DFT results

At the r²SCAN level, Y₂Se₃ [Ia3̄] shows a crystallographic density Dx of 4.735 g/cm³, a mean nearest-neighbor separation of 2.856 Å, a unit-cell edge length a of 13.25 Å and a Se-site bond length averaged over the 4 nearest neighbours of 2.866 Å. Experiment gives Y2Se3 (Fddd) a density of 5.13 g/cm³.
According to GGA-PBEsol, MgK₂SiSe₄ [I4̄2m] has a crystallographic density Dx of 2.992 g/cm³, a mean nearest-neighbor separation of 2.543 Å, a unit-cell edge length a of 5.732 Å, a c-axis length of 15.08 Å and a K-site bond length averaged over the 4 nearest neighbours of 3.133 Å.
According to r²SCAN, Ca₅Ag₄Al [P4/mmm] has a crystallographic density Dx of 4.348 g/cm³, a mean nearest-neighbor separation of 3.190 Å, a unit-cell edge length a of 3.632 Å, a c-axis length of 19.08 Å and a mean first-shell distance ⟨R⟩ for the Ag site of 3.328 Å.
At the GGA-PBEsol level, Rb₂LiNiF₆ [Fm3̄m] (magnetic moments reversed on every other (111) plane) shows a crystallographic density Dx of 4.410 g/cm³ and a mean nearest-neighbor separation of 2.112 Å.
According to r²SCAN, ordered Al₀.₂In₀.₄Ga₀.₄N [Immm] has a crystallographic density Dx of 7.292 g/cm³, a mean nearest-neighbor separation of 2.128 Å, a unit-cell edge length a of 3.090 Å, a lattice parameter b of 4.422 Å, a c-axis length of 15.53 Å and an Al-site bond length averaged over the 6 nearest neighbours of 2.158 Å.
At the r²SCAN level, Ta₂Re₇ [P3̄m1] shows a crystallographic density Dx of 19.92 g/cm³, a mean nearest-neighbor separation of 2.670 Å, a unit-cell edge length a of 4.429 Å, a c-axis length of 8.172 Å and a Ta-site bond length averaged over the 8 nearest neighbours of 2.700 Å.
At the GGA-PBEsol level, MnGe₄ [Fmmm] shows a crystallographic density Dx of 6.865 g/cm³, a mean nearest-neighbor separation of 2.430 Å, a unit-cell edge length a of 5.565 Å, a lattice parameter b of 5.569 Å, a c-axis length of 10.79 Å and a Ge-site bond length averaged over the 8 nearest neighbours of 2.673 Å.
At the GGA-PBEsol level, inverse Heusler Mn₂CoGe [F4̄3m] (-2.25% isotropic strain within the (001) plane) shows a crystallographic density Dx of 9.015 g/cm³, a mean nearest-neighbor separation of 2.437 Å, a min. Co–1NN distance of 2.437 Å, a longest Co bond length in the first coordination shell of 2.437 Å and a (001) out-of-plane strain of 3.314 %.
At the GGA-PBEsol level, LiCN [Pmmn] shows a crystallographic density Dx of 1.597 g/cm³, a mean nearest-neighbor separation of 1.502 Å, a unit-cell edge length a of 3.150 Å, a lattice parameter b of 4.892 Å, a c-axis length of 4.446 Å and a Li-site bond length averaged over the 8 nearest neighbours of 2.401 Å. As measured, LiCN (Pnma) has a density of 1.075 g/cm³ (298 K).
At the r²SCAN level, MgHfTe₂ [P6₃/mmc] shows a crystallographic density Dx of 7.656 g/cm³, a mean nearest-neighbor separation of 2.918 Å, a unit-cell edge length a of 4.023 Å, a c-axis length of 14.17 Å and a Hf-site bond length averaged over the 6 nearest neighbours of 2.927 Å.
At the r²SCAN level, MoPtSi [Cmmm] shows a crystallographic density Dx of 12.07 g/cm³, a mean nearest-neighbor separation of 2.574 Å, a unit-cell edge length a of 4.004 Å, a lattice parameter b of 11.55 Å, a c-axis length of 3.795 Å and a Si-site bond length averaged over the 12 nearest neighbours of 2.750 Å.
According to GGA-PBEsol, Mn3Si2 [R-3m] has a crystallographic density Dx of 6.003 g/cm³, a mean nearest-neighbor separation of 2.393 Å, a unit-cell edge length a of 4.899 Å, a c-axis length of 17.64 Å and a Mn-site bond length averaged over the 11 nearest neighbours of 2.443 Å.
At the r²SCAN level, Cu6Pb [R-3m] shows a crystallographic density Dx of 10.07 g/cm³, a mean nearest-neighbor separation of 2.459 Å, a unit-cell edge length a of 4.102 Å, a c-axis length of 19.99 Å and a Pb-site bond length averaged over the 8 nearest neighbours of 2.781 Å.
At the HSE06+D3 level, CTe₂ [Pnma] shows a crystallographic density Dx of 3.880 g/cm³, a mean nearest-neighbor separation of 1.898 Å, a lattice parameter b of 7.524 Å, a c-axis length of 6.493 Å and a mean first-shell distance ⟨R⟩ for the Te site of 1.898 Å.
At the HSE level, ordered In₀.₈Al₀.₂Sb [Cm] shows a crystallographic density Dx of 5.381 g/cm³, a mean nearest-neighbor separation of 2.768 Å, a unit-cell edge length a of 15.16 Å, a lattice parameter b of 4.575 Å, a c-axis length of 11.20 Å and an angle between the a and c axes of the conventional cell of 119.5 °.
According to r²SCAN, TaNb2Si6 [I212121] (I212121 order with 67% unlike pairs) has a crystallographic density Dx of 6.808 g/cm³, a mean nearest-neighbor separation of 2.571 Å, a unit-cell edge length a of 4.788 Å, a lattice parameter b of 8.297 Å and a c-axis length of 13.15 Å.
According to r²SCAN, BaNi₂Ga₅ [Immm] has a crystallographic density Dx of 6.896 g/cm³, a mean nearest-neighbor separation of 2.500 Å, a unit-cell edge length a of 4.077 Å, a lattice parameter b of 6.983 Å, a c-axis length of 10.21 Å and a Ni-site bond length averaged over the 7 nearest neighbours of 2.446 Å.
According to r²SCAN, NbZnGa [P63/mmc] has a crystallographic density Dx of 8.145 g/cm³, a mean nearest-neighbor separation of 2.574 Å, a unit-cell edge length a of 4.208 Å, a c-axis length of 6.063 Å and a Nb-site bond length averaged over the 14 nearest neighbours of 2.888 Å.
At the GGA-PBEsol level, MgSn₃ [P4/mmm] shows a crystallographic density Dx of 6.325 g/cm³, a mean nearest-neighbor separation of 3.271 Å, a unit-cell edge length a of 4.669 Å, a c-axis length of 4.582 Å and a Mg-site bond length averaged over the 12 nearest neighbours of 3.281 Å.
At the r²SCAN level, Au₅Sn₄Bi [P3m1] shows a crystallographic density Dx of 11.29 g/cm³, a mean nearest-neighbor separation of 2.815 Å, a unit-cell edge length a of 4.651 Å, a c-axis length of 13.10 Å and a mean first-shell distance ⟨R⟩ for the Sn site of 3.077 Å.
At the r²SCAN level, Ca3V2O7 [I4/mmm] shows a crystallographic density Dx of 4.083 g/cm³, a mean nearest-neighbor separation of 2.013 Å, a unit-cell edge length a of 3.738 Å, a c-axis length of 19.45 Å and a V-site bond length averaged over the 6 nearest neighbours of 1.888 Å.
At the GGA-PBEsol level, ordered Rb₁.₅Li₀.₅AgBi [Pm] shows a crystallographic density Dx of 5.296 g/cm³, a mean nearest-neighbor separation of 3.111 Å, a unit-cell edge length a of 6.803 Å, a lattice parameter b of 5.968 Å, a c-axis length of 7.018 Å and an angle between the a and c axes of the conventional cell of 99.21 °.
At the r²SCAN level, SrPtTl6 [P4/mmm] shows a crystallographic density Dx of 10.63 g/cm³, a mean nearest-neighbor separation of 2.999 Å, a unit-cell edge length a of 4.850 Å, a c-axis length of 10.02 Å and a mean first-shell distance ⟨R⟩ for the Tl site of 3.188 Å.
According to r2SCAN+rVV10, GeSnC [P3̄m1] has a crystallographic density Dx of 6.168 g/cm³, a mean nearest-neighbor separation of 2.074 Å, a unit-cell edge length a of 3.697 Å, a c-axis length of 9.249 Å and a Sn-site bond length averaged over the 3 nearest neighbours of 2.251 Å.